DFT results

At the ωB97X-D3(BJ) level, the transition state for the gas-phase protolysis reaction Nb(CH₃)₃Cl₂ + HI → Nb(CH₃)₂Cl₂I + CH₄ (singlet path) shows an imaginary frequency magnitude of 386 cm-1, a length of the additional Nb-H bond between the two reactants of 2.16 angstrom, a Mayer bond order of the extra niobium–hydrogen bond connecting the two reactant fragments of 0.13 and a Hirshfeld charge of the first reactant fragment of 0.05 e.
According to ωB97X-D3(BJ), the transition state of the gas-phase ligand exchange Pt(MeCp)(CH3)3 + TiCl4 → Pt(MeCp)(CH3)2Cl + Ti(CH3)Cl3 (singlet path) has an imaginary frequency magnitude of 152 cm-1, a length of the additional H-Ti bond between the two reactants of 2.30 angstrom, a Mayer bond order of the extra hydrogen–titanium bond connecting the two reactant fragments of 0.12 and a Hirshfeld charge of the first reactant fragment of 0.49 e.
According to ωB97X-D3(BJ), the transition state of the gas-phase oxidative addition Pt(CH3)2(cod) + SiH2Cl2 → Pt(SiH2Cl)(CH3)2(cod)Cl (singlet path; cod: 1,5-cyclooctadiene) has an imaginary frequency magnitude of 72 cm-1 and a Hirshfeld charge of the first reactant fragment of 0.24 e.
At the ωB97X-D3(BJ) level, the transition state of the gas-phase ligand exchange TaCl5 + GeH4 → TaHCl4 + GeH3Cl (singlet path) shows an imaginary frequency magnitude of 260 cm-1, a length of the additional Ta-Ge bond between the two reactants of 3.29 angstrom, a Mayer bond order of the extra tantalum–germanium bond connecting the two reactant fragments of 0.17 and a Hirshfeld charge of the first reactant fragment of -0.10 e.
According to ωB97X-D3(BJ), the transition state of the gas-phase protolysis Si(CH3)2(N(CH3)2)(OCH3) + CH3OH → Si(CH3)(N(CH3)2)(OCH3)2 + CH4 (singlet path) has an imaginary frequency magnitude of 921 cm-1 and a Hirshfeld charge of the first reactant fragment of -0.13 e.
At the ωB97X-D3(BJ) level, the transition state for the gas-phase protolysis reaction SiHCl(OCH₃)₂ + CH₃OH → SiH(OCH₃)₃ + HCl (singlet path) shows an imaginary frequency magnitude of 98 cm-1 and a Hirshfeld charge of the first reactant fragment of -0.28 e.
According to ωB97X-D3(BJ), the transition state of the gas-phase silylation WO2Cl2 + Si2Cl6 → WO2(SiCl3)Cl + SiCl4 (singlet path) has an imaginary frequency magnitude of 106 cm-1, a length of the additional W-Si bond between the two reactants of 3.02 angstrom, a Mayer bond order of the extra tungsten–silicon bond connecting the two reactant fragments of 0.20, a length of the additional W-Cl bond between the two reactants of 2.78 angstrom, a Mayer bond order of the extra tungsten–chlorine bond connecting the two reactant fragments of 0.24 and a Hirshfeld charge of the first reactant fragment of -0.13 e.
According to ωB97X-D3(BJ), the Pt(CH₃)₂F₄ + Al(CH₃)₃ → Pt(CH₃)₃F₃ + Al(CH₃)₂F ligand-exchange transition state in the gas phase (singlet path) has an imaginary frequency magnitude of 247 cm-1 and a Hirshfeld charge of the first reactant fragment of 0.20 e.
According to ωB97X-D3(BJ), the transition state for the protolysis reaction AlF₃ + CH₃C(O)OH → Al(CH₃C(O)O)F₂ + HF in the gas phase (singlet path) has an imaginary frequency magnitude of 236 cm-1 and a Hirshfeld charge of the first reactant fragment of -0.09 e.
According to ωB97X-D3(BJ), the transition state of the gas-phase ligand exchange SiH3N(CH3)2 + In(CH3)3 → SiH2(CH3)(N(CH3)2) + InH(CH3)2 (singlet path) has an imaginary frequency magnitude of 228 cm-1, a length of the additional Si-In bond between the two reactants of 2.78 angstrom, a Mayer bond order of the extra silicon–indium bond connecting the two reactant fragments of 0.20 and a Hirshfeld charge of the first reactant fragment of -0.08 e.
At the ωB97X-D3(BJ) level, the transition state for the oxidative addition reaction CoCl₂ + CH₃CH₂I → Co(C₂H₅)Cl₂I in the gas phase (doublet path) shows an imaginary frequency magnitude of 155 cm-1, a length of the additional Co-H bond between the two reactants of 1.90 angstrom, a Mayer bond order of the extra cobalt–hydrogen bond connecting the two reactant fragments of 0.18, a Hirshfeld charge of the first reactant fragment of -0.29 e and a net spin population on the first reactant fragment of 1.04.
At the ωB97X-D3(BJ) level, the transition structure for gas-phase silyl-group transfer between HfCl₄ and Si₂Cl₆ to form Hf(SiCl₃)Cl₃ and SiCl₄ (singlet path) shows an imaginary frequency magnitude of 112 cm-1, a Hf–Cl bond length for the shorter additional bond between the two reactants of 2.73 angstrom, a Mayer BO (Hf-Cl, shorter additional reactant–reactant bond) of 0.34, a Hf–Cl bond length for the longer additional bond between the two reactants of 2.79 angstrom, a Hf–Cl Mayer bond order (longer extra bond linking the reactants) of 0.29 and a Hirshfeld charge of the first reactant fragment of -0.10 e.
According to ωB97X-D3(BJ), the transition state of the gas-phase oxygen transfer Rh(hfac)(CO) + N2O → RhO(hfac)(CO) + N2 (triplet path; hfac: hexafluoroacetylacetonate) has an imaginary frequency magnitude of 208 cm-1, a length of the additional Rh-N bond between the two reactants of 2.44 angstrom, a Mayer bond order of the extra rhodium–nitrogen bond connecting the two reactant fragments of 0.33, a Hirshfeld charge of the first reactant fragment of 0.31 e and a net spin population on the first reactant fragment of 0.99.
At the ωB97X-D3(BJ) level, the transition state of the gas-phase silylation Ir(hfac)(CO)2 + Si2H6 → Ir(SiH3)(CO)2 + SiH3OC(CF3)(CHC(CF3)(O)) (singlet path, step 2 of 2; hfac: hexafluoroacetylacetonate) shows an imaginary frequency magnitude of 186 cm-1, a length of the additional Ir-Si bond between the two reactants of 2.61 angstrom, a Mayer bond order of the extra iridium–silicon bond connecting the two reactant fragments of 0.63 and a Hirshfeld charge of the first reactant fragment of 0.11 e.
At the ωB97X-V level, the transition state of the gas-phase insertion W(CH3)6 + SiCl2 → W(SiCl2CH3)(CH3)5 (singlet path) shows an imaginary frequency magnitude of 82 cm-1 and a Hirshfeld charge of the first reactant fragment of -0.01 e.
At the ωB97X-D3(BJ) level, the transition state for the gas-phase protolysis reaction WBr₃I₂ + HI → WBr₂I₃ + HBr (doublet path) shows an imaginary frequency magnitude of 553 cm-1, a Hirshfeld charge of the first reactant fragment of -0.05 e and a net spin population on the first reactant fragment of 0.98.